First-principles data

* Si [Fd-3m, cubic], recoiling Si atom, PKA coordinated by 4 Si, 144-atom supercell, 0 K, recoil direction [0.84 -0.49 -1], 15° from the direction to a bonded neighbor, impact parameter 0.6 Å with the Si atom 2.3 Å ahead, single trajectory, PKA energy 14.3 eV: r²SCAN molecular dynamics displacement of the primary knock-on atom from its lattice site at 3.43 fs 0.34 Å, displacement of the primary knock-on atom from its lattice site at 5.83 fs 0.56 Å, displacement of the primary knock-on atom from its lattice site at 8.54 fs 0.77 Å, displacement of the primary knock-on atom from its lattice site at 12.2 fs 0.96 Å, displacement of the primary knock-on atom from its lattice site at 17.53 fs 1.08 Å, displacement of the primary knock-on atom from its lattice site at 25.08 fs 1.17 Å
* SiGe [F-43m], recoiling Si atom, bonded to 4 Ge, 144-atom cell at 0 K, kicked about 3° off [100], 53° from pointing at a bonded neighbour, on a line that passes 1.8 Å from the Ge atom 4.2 Å ahead, one trajectory after a recoil of 18.8 eV: r²SCAN molecular dynamics displacement of the primary knock-on atom from its lattice site at 3.99 fs 0.45 Å, displacement of the primary knock-on atom from its lattice site at 5.01 fs 0.56 Å, displacement of the primary knock-on atom from its lattice site at 8.22 fs 0.89 Å, displacement of the primary knock-on atom from its lattice site at 11.67 fs 1.23 Å, displacement of the primary knock-on atom from its lattice site at 16.65 fs 1.67 Å, displacement of the primary knock-on atom from its lattice site at 24.25 fs 2.35 Å
* Al₂O₃, recoiling O atom, corundum phase, site bonded to 4 aluminum atoms, 190-atom box at 0 K, one simulation with 32.6 eV transferred to the atom, knock-on in the [1 -0.64 -0.36 -0.5] direction, 54° from head-on with a bonded neighbor, initial line of flight missing the oxygen atom 2.6 Å ahead by 0.7 Å: r²SCAN molecular dynamics displacement of the primary knock-on atom from its lattice site at 2.84 fs 0.56 Å, displacement of the primary knock-on atom from its lattice site at 3.98 fs 0.77 Å, displacement of the primary knock-on atom from its lattice site at 5.75 fs 1.09 Å, displacement of the primary knock-on atom from its lattice site at 8.28 fs 1.49 Å, displacement of the primary knock-on atom from its lattice site at 12.66 fs 2.09 Å, displacement of the primary knock-on atom from its lattice site at 18.85 fs 2.79 Å
* AlN [P6₃mc, hexagonal], recoiling N atom, hexagonal wurtzite lattice, struck atom bound to 4 aluminum atoms, cell of 192 atoms at 0 K, a single 61.6 eV recoil in the [0.19 0.81 -1 0.17] direction, 14° from heading straight for a bonded atom, initial line of flight missing the aluminum atom 1.8 Å ahead by 0.4 Å: r²SCAN molecular dynamics displacement of the primary knock-on atom from its lattice site at 292.14 fs 3.98 Å
* MgO [Fm-3m, cubic], recoiling O atom, 24.8 eV PKA bonded to 6 Mg, 184-atom supercell, 0 K, recoil along [-0.24 -0.73 1], 37° from the direction to a bonded neighbor, impact parameter 0.7 Å relative to the O atom 2.9 Å ahead, single trajectory: r²SCAN molecular dynamics displacement of the primary knock-on atom from its lattice site at 2.6 fs 0.45 Å, displacement of the primary knock-on atom from its lattice site at 3.91 fs 0.66 Å, displacement of the primary knock-on atom from its lattice site at 5.92 fs 0.97 Å, displacement of the primary knock-on atom from its lattice site at 8.86 fs 1.35 Å, displacement of the primary knock-on atom from its lattice site at 12.38 fs 1.72 Å, displacement of the primary knock-on atom from its lattice site at 18.9 fs 2.30 Å
* HfO₂, recoiling O atom, monoclinic baddeleyite structure, axes a < b < c, β = 99°, bonded to 4 Hf, 192-atom cell at 0 K, kicked along [0.99 -1 -0.94], 71° from pointing at a bonded neighbour, on a line that passes 0.1 Å from the O atom 3.6 Å ahead, one trajectory after a recoil of 14.3 eV: r²SCAN molecular dynamics (remark: may be off, as a trajectory didn't conserve energy well) displacement of the primary knock-on atom from its lattice site at 313.74 fs 3.16 Å, displacement of the primary knock-on atom from its lattice site at 467.49 fs 3.57 Å, displacement of the primary knock-on atom from its lattice site at 703.73 fs 3.68 Å
* Si3N4, recoiling N atom, β-Si3N4 structure, on a threefold axis, bonded to 3 Si, 182-atom cell at 0 K, kicked about 3° off [0001], 87° from pointing at a bonded neighbour, on a line that passes 0.1 Å from the N atom 2.9 Å ahead, one trajectory after a recoil of 17.2 eV: r²SCAN molecular dynamics displacement of the primary knock-on atom from its lattice site at 26.35 fs 2.06 Å, displacement of the primary knock-on atom from its lattice site at 38.47 fs 2.09 Å, displacement of the primary knock-on atom from its lattice site at 57.77 fs 2.65 Å, displacement of the primary knock-on atom from its lattice site at 88.42 fs 2.86 Å, displacement of the primary knock-on atom from its lattice site at 131.01 fs 2.54 Å, displacement of the primary knock-on atom from its lattice site at 195.22 fs 2.42 Å
* SiO₂, recoiling O atom, α-quartz type, 2-fold Si coordination, 180 atoms per supercell, 0 K, a single 39.1 eV knock-on event about 3° off [11-20], at 22° to the vector to a bonded atom, aimed 0.3 Å wide of the O atom 4.9 Å downrange: r²SCAN molecular dynamics displacement of the primary knock-on atom from its lattice site at 27.45 fs 2.84 Å, displacement of the primary knock-on atom from its lattice site at 41.8 fs 3.83 Å, displacement of the primary knock-on atom from its lattice site at 63.34 fs 4.38 Å, displacement of the primary knock-on atom from its lattice site at 93.04 fs 4.31 Å, displacement of the primary knock-on atom from its lattice site at 138.47 fs 4.39 Å, displacement of the primary knock-on atom from its lattice site at 207.78 fs 4.88 Å